Computed values

PBEsol predicts that δ2-molybdenum mononitride ((0001) biaxial strain, ε = +1.5%) has a D(E) averaged from about 0.2 eV below to about 0.2 eV above EF of 0.461 states/eV per atom, an average vF of 6.904 10⁵ m/s, an E_strain of 8.978 meV/atom and a mean in-plane stress (negative in compression) of 9.868 GPa.
As measured, Ta2O5 (phase not stated) has a formation enthalpy of -486 kcal/mol (298 K). SevenNet-l3i5+D3(BJ) (machine-learned potential) gives orthorhombic ditantalum pentoxide (Ta2O5) (Cmmm) a ΔEf of -2.82 eV per atom.
LDA gives Mo3WS8 (Imm2) (+0.5% biaxial strain in the (010) plane) (remark: doubtful) a CBM effective mass of 0.55 m0.
PET-OMat-S (machine-learned potential) predicts that orthorhombic SrCaTiMnO6 (Pmmm) has a mean atomic volume of 11.6 Å³ per atom.